La3GaO6 (space group Cmc21), temperature: 300 | Boltzmann equation in the hybrid HSE06 | Tr(κ_ph)/3 at 300 K at the HSE06 level 2.69 W m-1 K-1 | smallest eigenvalue of κ_lat (HSE06, phonon BTE, T = 300 K) 2.09 W m-1 K-1 | ratio of maximum to minimum directional lattice thermal conductivity at 300 K from the Boltzmann transport equation with HSE06 1.60 | avg. phonon linewidth/frequency (300 K, BTE, HSE06) 2.80 % | κ_C/(κ_P + κ_C) at 300 K (phonon BTE, HSE06) 14.26 %
CoAlSe3 (space group R3m) | r2SCAN+rVV10 | average volume per atom 20.7 Å³ per atom
Cs4SiTe4 (space group P-43n), temperature: 300 | Boltzmann equation in PET-MAD, on a structure that the potential relaxed and DFT didn't | isotropic average of the lattice thermal conductivity κ_l at 300 K from MLP-based BTE calculations 0.46 W m-1 K-1 | highest principal lattice thermal conductivity at 300 K from the Peierls–Boltzmann equation with a machine-learned force field 0.46 W m-1 K-1 | LTC in the most thermally resistive direction at 300 K from the phonon Boltzmann equation with MLIP force constants 0.46 W m-1 K-1 | ratio of maximum to minimum directional lattice thermal conductivity at 300 K from the Boltzmann transport equation with a machine learning interatomic potential 1.00 | average lattice thermal conductivity without isotope scattering at 300 K from the Boltzmann transport equation with a machine-learned interatomic potential 0.47 W m-1 K-1 | mean relative phonon linewidth at 300 K (BTE, machine-learning potential) 3.30 %
Pt2Au4In (space group I4/mmm) | r2SCAN, from the Fermi surface | average plasma frequency 6.96 eV
Ga2Te3 (digallium tritelluride) (space group Imm2) | r2SCAN+rVV10 with independent particles and HSE06's gap | variation of the optical absorption onset with polarisation 0.80 eV | IPA optical dielectric constant 9.32 | theoretical maximum solar cell efficiency for a film 500 nm thick 21.1 % | α(589 nm) 3.24 per μm
YB (space group P6/mmm) | r2SCAN+rVV10 | magnetic moment 0.24 μB per atom
Y4Cu2O7 (space group C2/m) | r2SCAN+U | G 35 GPa | Young's modulus 95 GPa
FeRh2O4 (space group I41/amd), double counting: following, bands: pbesol, kelvin: 600, wavelength: 633 | PBEsol+DMFT at 600 K with no U on the anions, paramagnetic, at long wavelengths | long-wavelength refractive index from DMFT 3.01
TiSnF6 (space group P1) | r2SCAN meta-GGA | static relative permittivity 28.4
CuAlS2 (space group P-4m2) | DD-RSH-CAM with spin-orbit coupling | calculated band-gap energy 3.49 eV; vs lab value: CuAlS2 (chalcopyrite, I-42d): band gap = 3.49 eV (direct)
LaGdAl2O6 (01-15) (space group R32) | r2SCAN meta-GGA | surface formation energy 1.65 J m-2
BaMgPd2O6 (0001) (space group P-31m) | r2SCAN meta-GGA | surface formation energy 0.71 J m-2
Li3Pd2H7 (space group I4/mmm) | r2SCAN meta-GGA | average volume per atom 8.3 Å³ per atom
TaNbO3F3 (space group R3m) | r2SCAN, from the Fermi surface | average plasma frequency 2.76 eV
CdSnP2 (space group Pna21) | r2SCAN meta-GGA | magnetic moment 0.00 μB per atom
Fe3Ni (space group P4/mmm) | r2SCAN meta-GGA | bulk modulus K 186 GPa